| Formula | Symmetry | Functional | Volume [Å³ per atom] |
|---|---|---|---|
| YAlIn2F8 | P-1, triclinic | PET-MAD-S 1.6 (machine-learned potential) | 15.6 |